DFT results

Formula & Space group & Case & Theory & Remark & Result \\
\hline
Mo at the Σ5 (310)[001] symmetric tilt grain boundary in fcc Ir & - & substituting for Ir, 1.07 solute atoms per nm² & LAK + Landauer transport & the same calculation in r2SCAN missed its lab check on pure metals' clean boundaries; may not be converged & Δγ$_{GB}$ (specific resistance change from the clean GB) 0.043 fΩ m²; specific resistance 0.863 fΩ m²; R̄ 63.5 %; Landauer conductance per unit area 0.7356 ×10¹⁵ S/m² \\
hydroxylated monoclinic HfO$_{2}$(001) with 7.6×10¹⁴ cm⁻² bridging OH groups & - & reaction O-H* + Ti(OiPr)4 → O-Ti(OiPr)3* + iPrOH (first ligand exchange), slab model with a 1.06 nm² lateral cell & RPBE//r²SCAN+rVV10 & r2SCAN+rVV10 missed its lab check on barriers; a lower path may exist & maximum uphill energy along the full pathway through desorption, from any state to any later one 1.79 eV \\
neutral H atom interacting with a neutral Au atom in vacuum & - & unrestricted formalism, lowest electronic state obtained & scalar-relativistic r²SCAN & - & ⟨S²⟩ at 1.3 Å 0.00 \\
polar Pca2₁ phase of ZrO$_{2}$ with 3.12 cat.% Sr and compensating vacancies on 1.56% of O sites & - & no applied stress, one SQS realization with cell contents Zr$_{31}$SrO$_{63}$ & GGA-PBEsol & - & one third of the trace of the static dielectric tensor at fixed strain 26.5; static dielectric tensor component ε$_{11}$ at fixed strain, with 1 along the long axis a 22.8; static dielectric constant along b at fixed strain 28.2; static relative permittivity ε$_{r}$ along the polar c-axis at constant strain 28.5 \\
a 2-atom Rh cluster on monolayer h-BN & - & unreacted with the surface & HSE06+D3(BJ)//r²SCAN+rVV10 & the same calculation in r2SCAN+rVV10 missed its lab check & energy of the heaped or upright form less the flat-lying form 0.25 eV \\
dried amorphous SiO2, with strained, exposed Si and 1.4 free OH per nm² & - & reaction [C2H6N]* + MoO2Cl2 → Cl* + [C2H6N]MoO2Cl at a full inhibitor layer of (dimethylamino)trimethylsilane (bound by SiMe3(NMe2) → SiC3H9* + C2H6N*; 0.7 per nm²), 1.45 nm² cell, gas at 10 Pa & transition-state theory on HSE06-D3(BJ)//r²SCAN+rVV10 & not checked against measurements; one patch of a glass that a learned potential made; the slab has a lower form; with estimated vibrations & log10 of the net rate per site in s⁻¹ at 250 °C, ignoring competing reactions -12.2; log10 of the net rate per site in s⁻¹ at 400 °C, ignoring competing reactions -9.5; log10 of the net rate per site in s⁻¹ at 550 °C, ignoring competing reactions -7.8 \\
tetragonal BaTiO$_{3}$ & - & substitutional Sb on the Ti site (SbTi) & DD-RSH-CAM & the perfect host is probably unstable at 0 K; this method missed its lab check & most positive stable charge 1 e; lowest stable charge state q -1 e \\
interstitial O in amorphous In-Ga-Zn oxide (In:Ga:Zn = 3:1:2) & - & - & HSE & a learned potential made the glass; not checked against measurements, and a related check on crystals missed & σ[ε(0/-2)], site-to-site 0.16 eV; intersite standard deviation of the height of the (0/-2) level above the top of the valence band 0.16 eV \\
GaF3(01-12) at its fivefold site & - & reaction GaI2* + F* + HI(g) → GaI3* + HF(g) at a top Ga atom (originally bonded to 5 F), 2.01 nm² cell & ωB97M-V//r²SCAN+rVV10 & not checked against measurements; a state may be metastable & reaction energy of ligand uptake 0.75 eV \\
MoIr3 & P63/mmc & averaged over orientations, single crystal with fully diffuse surfaces & r²SCAN + spin-orbit coupling + a Boltzmann size-effect model & not checked against measurements; its bulk resistivity comes from a calculation that missed its lab check & 295 K resistivity of a 5 nm-thick film 27.4 uOhm cm; 295 K resistivity of a 10 nm-thick film 22.3 uOhm cm; 295 K resistivity of a 20 nm-thick film 19.7 uOhm cm; 295 K resistivity of a 50 nm-thick film 18.2 uOhm cm \\
cubic Y2O3 & Ia-3 & interstitial Li & HSE & this charge state isn't settled & d$_{NN}$(Li–O) at q = +1 1.84 Å; d$_{NN}$(Li–O) at q = -1 1.81 Å \\
reaction RuO(tmm)* → Ru(tmm)* + O* on Ru(10-11) & - & tmm: trimethylenemethane & RPBE//rev-vdW-DF2 & - & activation barrier relative to the adsorbed reactant 0.53 eV \\